Computed values

We ran HSE06 hybrid DFT on CrCo2Te4 (C2/m) and found that its calculated energy band gap is 0.00 eV. When Ne (Fm-3m) is calculated with rVV10 (remark: doubtful: two programs disagree under rVV10), the atomic volume is 18.1 Å³/atom. We ran HSE06 hybrid DFT on ordered PbZnSe0.5Te1.5 (P-4m2) and found that its electron effective mass is 0.86 mₑ. When AlYCO (R-3m) (ε = -2.4% along [11-20], all other strain components zero) is calculated with r2SCAN meta-GGA, the hole effective mass (harmonic mean over directions) is 0.432 mₑ, the energy difference ΔE with respect to the unstrained lattice is 8.120 meV atom⁻¹ and the uniaxial stress (+ tensile, − compressive) is -8.095 GPa. We ran SCAN+rVV10 on V2WS2Se4 (P3m1) (opposite spins on successive (11-20) layers) and found that its DOS within ~0.4 eV of E_F is 0.311 states/eV per atom and its largest atomic spin magnetic moment is 0.497 μ_B. When PbFCl-type LaSF (+1% (001) biaxial strain) is calculated with HSE06 hybrid DFT, the calculated energy band gap is 2.28 eV. Measurements on unstrained LaSF (tetragonal, PbFCl type, P4/nmm) find an optical gap of 3.0 eV (diffuse reflectance). We ran r2SCAN meta-GGA on Cu3In2Sn (Amm2) and found that its E_f is 0.16 eV per atom. We ran SevenNet-0 (machine-learned potential) on MgCd3ZnS3Se2 (P1) (P1 order with 45% unlike pairs) and found that its energy relative to the Cm ordering with 37% unlike pairs is -10.36 meV atom⁻¹. We ran TASK on LuSe5 (Cmcm) (pressurized to 4.5 GPa) and found that its DOS within ~0.4 eV of E_F is 0.375 states/eV per atom. When Zn3STe2 (Imm2) is calculated with AK13, the electron effective mass is 0.23 mₑ. When WRu2VN4 (P3m1) is calculated with PET-OMat-S (machine-learned potential), the E_f is -0.05 eV per atom. When Ta2TiSiC4 (P3m1) (-1% biaxial strain in the (10-10) plane) is calculated with N12, the calculated energy band gap is 0.00 eV. When CoNd2O4 (I4/mmm) is calculated with PBEsol+SOC (remark: doubtful), the DOS within ~0.2 eV of E_F is 1.830 states/eV per atom, the largest atomic spin magnetic moment is 2.678 μ_B and the max. abs. orbital moment on a single atom is 2.157 μ_B. When CuIn2 (P-3m1) is calculated with DFT (PBEsol), the DOS within ~0.2 eV of E_F is 0.375 states/eV per atom. We ran r2SCAN meta-GGA on Ta3C4 (Immm) (remark: doubtful: the cell's symmetry or starting geometry may have kept it from a lower structure) and found that its atomic volume is 10.4 Å³/atom. We ran DFT-LDA on CO2 (P42/mnm) (remark: doubtful: it includes the strain energy of another functional's geometry) and found that its E_f is -1.41 eV per atom.